| formula | symmetry | system | method | remark | result | measured |
|---|---|---|---|---|---|---|
| Tl₄SiS₄ | Cc | Cd_Tl center (site 1 of 4), 12.5% Cd doping | HSE06 | - | calculated widest DOS gap near the Fermi level E_F 1.250 eV; calculated HOMO-LUMO gap 0.000 eV | undoped Tl4SiS4 (phase not stated): band gap = 2.2 eV |
| LiF₂H | P6₃/mmc | V_Li⁰ center, calculated in a cell of 32 atoms | r²SCAN | - | cell spin magnetic moment 1 Bohr magnetons; max. atomic spin moment m_s 0.134 Bohr magnetons | - |
| Ga₇PAs₄Sb₂ | C2 | V_Sb⁰ center (site 1 of 2), 28-atom supercell, referenced to the pure elements | r²SCAN+SOC | doubtful: it includes the strain energy of another functional's geometry | formation enthalpy 2.83 eV | - |
| LaCuIn₂ | - | slab model of the (001) surface, ~11 Å thick, indexed on the ordered crystal's axes | HSE06 | - | electron work function 4.04 eV | - |
| Cs₂CaCl₂I₂ | I4/mmm | S_Cl center, 1 of 10 replaced | DD-r²SCANH | doubtful | calculated widest DOS gap near the Fermi level E_F 3.892 eV | - |
| Ta₃W₂Mo | Cmmm | (010) slab, slab thickness = 20.3 Å | r²SCAN+SOC | - | N(E) within ~0.2 eV of E_F 0.774 states/eV per atom | - |
| CoNiW₂P₄ | P3̄m1 | Ni_Co⁰ center, 32-atom supercell, referenced to the pure elements | r²SCAN | - | formation enthalpy 0.02 eV | - |
| ZnMoF₆ | - | Nb_Mo center in a sheet, 1 of 4 replaced | HISS | - | calculated widest DOS gap near the Fermi level E_F 1.931 eV; calculated HOMO-LUMO gap 0.035 eV; cell spin magnetic moment 7 Bohr magnetons; max. atomic spin moment m_s 1.681 Bohr magnetons | - |
| CaSn₂S₅ | Pmmn | nanosheet, 1-layer slab | N12 | - | CBM effective mass 0.34 mₑ | - |
| FeAlGe | P4₂/mmc | Ga_Al center, 25% Ga doping | PBEsol+DMFT | - | largest paramagnetic-state d-shell local moment at long times 0.261 Bohr magnetons; highest instantaneous on-site magnetic moment of the d electrons 1.679 Bohr magnetons | - |
| CaCuP2 | - | (100) film, about 10 Å thick (on the ordered crystal's own axes), with La for the outermost Ca | LDA | - | net magnetization 0.00 μB/atom | - |
| GaS | R3̄m | Ta_Ga center, 1 of 14 replaced | MACE-MPA-0+D3(BJ) (machine-learned potential) | - | ΔE_sub 1.43 eV | - |
| AuCu3Sn4 | P-3m1 | (10-10) surface, 7.2 Å film | r²SCAN | - | mean nearest-neighbour distance 2.575 Å; film thickness measured between the outermost atomic centers 5.758 Å; shortest nearest-neighbor distance 2.457 Å | - |
| Fe₅Co₃ | R3̄m | Al_Fe center (next to 5 Co and 3 Fe), 1 of 20 replaced | r²SCAN+rVV10 | - | N(E) within ~0.4 eV of E_F 0.360 states/eV per atom; spin polarization near E_F -18.91 %; cell spin magnetic moment 72.35 Bohr magnetons; max. atomic spin moment m_s 2.997 Bohr magnetons | - |
| WNi₃ | P6₃/mmc | (101̄0) slab, slab thickness = 8.7 Å | r²SCAN+rVV10 | - | electron work function 4.96 eV | - |
| Ta7Se12 | C2/m | sheet, 2 layers | rev-vdW-DF2 | - | N(E) within ~0.2 eV of E_F 0.492 states/eV per atom | - |
| RbCl2 | I4/mmm | (100) surface, 9.0 Å film | HSE06 | - | specific surface energy 0.23 J/m² | - |
| CsO | Cmce | (110) slab, slab thickness = 13.3 Å | PBEsol | - | ionisation energy 2.01 eV | - |
| Ca₂LaCu₄Ga₂ | C2/m | V_Cu⁰ center (10-fold site), calculated in a cell of 27 atoms | HSE06 | - | N(E) within ~0.4 eV of E_F 0.448 states/eV per atom | - |
| CuMn₂Ge₂ | P2/c | - | PBEsol | - | length of lattice vector a 3.975 Å; unit cell dimension b 6.685 Å; lattice parameter c 4.962 Å | - |
| Ru₇B₃ | P6₃mc | Pt_Ru center (site 1 of 3), 1 of 28 replaced | PBEsol | - | N(E) within ~0.4 eV of E_F 0.858 states/eV per atom | - |
| PdIn₆ | P4/mmm | V_In⁰ center (site 1 of 3), 28-atom cell, Pd-rich growth conditions | PET-MAD-S 1.6 (machine-learned potential) | - | formation enthalpy -0.23 eV | - |
| TaRuCoAl | F4̄3m | Si_Al center, 1 of 8 replaced | r²SCAN | - | ΔE_sub 0.37 eV | - |
| Ba₂Pd₆GaAs | R3̄m | (112̄0) slab, slab thickness = 9.9 Å | r²SCAN | - | N(E) within ~0.2 eV of E_F 0.533 states/eV per atom | - |